PET-MAD-S 1.6 (machine-learned potential) gives the (001) surface of rock-salt MgSe (space group Fm-3m) (10.9 Å film) a surface energy of 0.41 J/m².
PBEsol+D3(BJ) predicts that a (100)-oriented surface of ordered Sn0.5Si0.5O2 (space group P-421m, no. 113) (4.5 Å slab) (remark: doubtful: it includes the strain energy of another functional's geometry) has a surface energy of 1.01 J/m².
PET-OMat-S (machine-learned potential) gives a (11-20)-oriented surface of Ir2GaPb (space group P-6m2, no. 187) (5.9 Å slab) a surface energy of 1.10 J/m².
RPBE predicts that a (111)-oriented surface of L12 ZnPt3 (space group Pm-3m, no. 221) (6.8 Å slab) (remark: doubtful: it includes the strain energy of another functional's geometry) has a surface energy of 1.17 J/m².
LDA gives a (100)-oriented surface of ordered Si1.5Ge0.5C (space group Imm2, no. 44) (4.9 Å slab) (remark: doubtful: it includes the strain energy of another functional's geometry) a surface energy of 2.01 J/m².
LDA gives a (100)-oriented surface of Pt2Mo-type VNi2 (space group Immm, no. 71) (7.5 Å slab) (remark: doubtful: it includes the strain energy of another functional's geometry) a surface energy of 3.21 J/m².
CHGNet 0.3.0 (machine-learned potential) gives the (110) surface of K2TlIn (space group F-43m) (5.8 Å film) a surface energy of -0.06 J/m².
r²SCAN+rVV10 gives the (11-20) surface of LiNiOS (space group P3m1) (6.0 Å film) a surface energy of 0.58 J/m².
LDA predicts that the (0001) surface of α-quartz GeO2 (space group P3121) (5.6 Å film) has a surface energy of 2.02 J/m².
r²SCAN+D4 predicts that a (110)-oriented surface of Li2SiO3 (space group Cmc21, no. 36) (4.6 Å slab) (remark: doubtful: it includes the strain energy of another functional's geometry) has a surface energy of 1.79 J/m².
PBEsol gives a (100)-oriented surface of LaSiGeTaO8 (space group I-4m2, no. 119) (10.4 Å slab) a surface energy of 0.63 J/m².
SCAN gives a (010)-oriented surface of C54 TiGe2 (10.7 Å slab) (remark: doubtful: it includes the strain energy of another functional's geometry) a surface energy of 1.48 J/m².
PBE+D3(BJ) gives the (110) surface of zinc-blende GaP (space group F-43m) (9.6 Å film) (remark: doubtful: it includes the strain energy of another functional's geometry) a surface energy of 1.04 J/m². When it is measured, the surface energy is 1.9 J/m² (zinc-blende, (110) face).
r²SCAN+D4 predicts that the (11-20) surface of wurtzite MgO (space group P63mc) (13.2 Å film) has a surface energy of 1.63 J/m². When MgO (Fm-3m) is measured, the mean surface energy is 1 J/m² (298 K, in vacuum or inert gas).
PBE gives a (100)-oriented surface of HfZrN (space group Pmn21, no. 31) (6.6 Å slab) a surface energy of 2.24 J/m².
PBE gives a (11-20)-oriented surface of Co2NiSi6 (space group P-3m1, no. 164) (5.7 Å slab) a surface energy of 1.61 J/m².
PBEsol predicts that a (110)-oriented surface of rock salt ScBi (14.7 Å slab) has a surface energy of 1.04 J/m².
PET-OMAD-S (machine-learned potential) predicts that the (10-10) surface of CaCdPb (space group P-62m) (13.3 Å film) has a surface energy of 0.72 J/m².
PBE predicts that a (110)-oriented surface of ordered InTe0.5S0.5 (space group Pmn21, no. 31) (7.8 Å slab) (remark: doubtful: it includes the strain energy of another functional's geometry) has a surface energy of 0.09 J/m².
PBEsol predicts that a (100)-oriented surface of InAl2As2Sb (space group Imm2, no. 44) (8.4 Å slab) has a surface energy of 0.60 J/m².
PBE+D3 gives a (100)-oriented surface of ordered In0.6Ga0.4P (space group I-4m2, no. 119) (8.2 Å slab) (remark: doubtful: it includes the strain energy of another functional's geometry) a surface energy of 0.78 J/m².
PBE predicts that a (11-20)-oriented surface of O3-type NaCrS2 (space group R-3m, no. 166) (7.1 Å slab) (remark: doubtful: it includes the strain energy of another functional's geometry) has a surface energy of 0.82 J/m².
PBEsol predicts that a (0001)-oriented surface of alpha-quartz BeF2 (space group P3121, no. 152) (7.0 Å slab) has a surface energy of 0.88 J/m².
SCAN predicts that a (010)-oriented surface of Ga2AlPAs2 (space group Imm2, no. 44) (4.0 Å slab) (remark: doubtful: it includes the strain energy of another functional's geometry) has a surface energy of 0.64 J/m².
PBEsol gives a (100)-oriented surface of CaCdF4 (space group C2/m, no. 12) (12.5 Å slab) a surface energy of 0.40 J/m².
MACE-MPA-0 (machine-learned potential) gives the (010) surface of SnGeO4 (space group Cmmm) (6.6 Å film) a surface energy of 0.90 J/m².
PBEsol gives a (110)-oriented surface of Ni2AuBi (space group Fm-3m, no. 225) (8.9 Å slab) a surface energy of 0.79 J/m².
PBE predicts that a (10-10)-oriented surface of hcp Au (20.2 Å slab) has a surface energy of 0.72 J/m². In the lab, Au (fcc, Fm-3m) shows a mean surface energy of 1.4 J/m² (solid surface tension).
PBE gives a (11-20)-oriented surface of ordered Mg0.5Cd0.25Zn0.25O (space group R3m, no. 160) (6.2 Å slab) a surface energy of 1.25 J/m².
r2SCAN predicts that a (110)-oriented surface of ZrTaC2 (space group P4/mmm, no. 123) (9.2 Å slab) (remark: doubtful: it includes the strain energy of another functional's geometry) has a surface energy of 1.50 J/m².
PBE predicts that a (010)-oriented surface of ordered Hf0.5Zr0.5O2 (space group Pmmn, no. 59) (5.4 Å slab) (remark: doubtful: it includes the strain energy of another functional's geometry) has a surface energy of 1.68 J/m².
WC gives the (001) surface of wolframite-type ScTaO4 (space group P2/c) (10.1 Å film) (remark: doubtful: it includes the strain energy of another functional's geometry) a surface energy of 1.44 J/m².